Calculated properties

| crystal | system | functional | interatomic F-Hf distance in the activated complex (bond made by the reaction) [angstrom] | interatomic C-O distance in the activated complex (bond made by the reaction) [angstrom] | interatomic C-F distance in the activated complex (bond cleaved by the reaction) [angstrom] | lower bound on the imaginary frequency of the first-order saddle point [cm-1] |
|---|---|---|---|---|---|---|
| bare (-111) surface of monoclinic HfO2 | ligand transfer O* + CF4 → O-CF3* + F*, which hands F to a top Hf atom (originally bonded to 6 O), 1.31 nm² slab cell | r2SCAN+rVV10 | 2.08 | 2.02 | 1.88 | 360 |